Calculated properties

- Ta2NbCN2(010) surface [Amm2], 9.2 Å thick: DFT (PBE) surface energy 3.1 J/m2
- SnO2(0001) surface [P3_121], 12.5 Å thick: DFT (PBE) surface energy 0.5 J/m2
- Nb2Cr2CN(110) surface [P4mm], 8.6 Å thick: DFT (PBE) (remark: doubtful: it includes the strain energy of another functional's geometry) surface energy 1.8 J/m2
- Hf2TiN3(10-10) surface [P-3m1], 5.4 Å thick: PET-OMAD-S (machine-learned potential) surface energy 2.9 J/m2
- GaAlInN3(11-20) surface [P3m1], 4.6 Å thick: DFT (PBEsol) surface energy 2.2 J/m2
- YScAlN3(11-20) surface [P3m1], 7.9 Å thick: DFT (PBE) (remark: doubtful: it includes the strain energy of another functional's geometry) surface energy 2.0 J/m2
- sinoite (Si2N2O), (010) face, 5.5 Å thick: PBE+D4 (remark: doubtful: it includes the strain energy of another functional's geometry) surface energy 2.3 J/m2
- SnS2(001) surface [Fd-3m], 7.8 Å thick: DFT (PBE) (remark: doubtful: it includes the strain energy of another functional's geometry) surface energy 0.3 J/m2
- BaIn2SiGe [I4mm], (100) surface, 4.6 Å film: DFT (r2SCAN) (remark: doubtful: it includes the strain energy of another functional's geometry) surface energy 0.4 J/m2
- Li4NiPdAs4(100) surface [C2/m], 18.9 Å thick: PET-OMat-S (machine-learned potential) surface energy 0.3 J/m2
- CoNiSi2(100) surface [Pmn2_1], 4.8 Å thick: DFT (PBE) surface energy 1.9 J/m2
- Ba2Si3Ge(010) surface [Imm2], 9.4 Å thick: DFT (PBE) (remark: doubtful: it includes the strain energy of another functional's geometry) surface energy 0.7 J/m2
- TiMoP2(010) surface [Imm2], 8.2 Å thick: DFT (PBEsol) surface energy 2.8 J/m2
- Na3AsS4(001) surface [P-42_1c], 7.2 Å thick: DFT (PBEsol) (remark: doubtful: it includes the strain energy of another functional's geometry) surface energy 0.3 J/m2
- AlN [F-43m], (110) surface, 7.8 Å film: PBE+D3(BJ) (remark: doubtful: it includes the strain energy of another functional's geometry) surface energy 2.6 J/m2
- SrSc2HfGe2(100) surface [I4mm], 8.5 Å thick: DFT (PBE) surface energy 0.8 J/m2
- SnGe4STe4(11-20) surface [R3m], 4.2 Å thick: PET-MAD-S 1.6 (machine-learned potential) surface energy 0.2 J/m2
- MgCu3(11-20) surface [R-3m], 6.8 Å thick: DFT (PBEsol) surface energy 1.1 J/m2
- HfTiO4 [Pc], (010) surface, 15.8 Å film: DFT (PBEsol) surface energy 0.8 J/m2
- tapiolite FeTa2O6(100) surface, 7.2 Å thick: PET-OMat-S (machine-learned potential) surface energy 0.9 J/m2
- Ti3Ta3Ru4Cu2(10-10) surface [P-3m1], 11.4 Å thick: PET-OMAD-S (machine-learned potential) surface energy 2.3 J/m2
- alpha′-CoFe(110) surface, 9.9 Å thick: DFT (LDA) (remark: doubtful: it includes the strain energy of another functional's geometry) surface energy 3.0 J/m2
- fcc Pt(111) surface, 11.5 Å thick: PW91 (remark: doubtful: it includes the strain energy of another functional's geometry) surface energy 1.5 J/m2 [observed: Pt (Fm-3m): mean surface energy = 2.28 J/m² (solid at melting point)]
- MgZnO2(110) surface [P4/mmm], 4.3 Å thick: PBEsol+U (remark: doubtful: it includes the strain energy of another functional's geometry) surface energy 1.1 J/m2
- NiAs-type CrSe(10-10) surface, 6.5 Å thick: CHGNet 0.3.0 (machine-learned potential) (remark: not the ground state) surface energy 0.3 J/m2
- HfZrC2(11-20) surface [R-3m], 6.6 Å thick: PET-MAD-S 1.6 (machine-learned potential) surface energy 3.5 J/m2
- WC-type NbN(11-20) surface, 7.3 Å thick: DFT (PBEsol) surface energy 3.2 J/m2
- ZrPtGe2(010) surface [Pmn2_1], 18.6 Å thick: PET-MAD-S 1.6 (machine-learned potential) surface energy 1.2 J/m2
- SrCu2Sb2(100) surface [P4/nmm], 6.9 Å thick: DFT (r2SCAN) (remark: doubtful: it includes the strain energy of another functional's geometry) surface energy 0.7 J/m2
- wurtzite GaP [P63mc], (11-20) surface, 9.6 Å film: PBE+D3(BJ) (remark: doubtful: it includes the strain energy of another functional's geometry) surface energy 0.9 J/m2 [observed: GaP (F-43m): surface energy = 1.5 J/m² (single crystal, (110) face, indentation bend fracture)]
- PdNiGeSi(010) surface [Pmn2_1], 5.7 Å thick: SevenNet-l3i5 (machine-learned potential) surface energy 1.0 J/m2
- AuCuSn2 [Pnnm], (010) surface, 7.3 Å film: DFT (PBEsol) surface energy 0.8 J/m2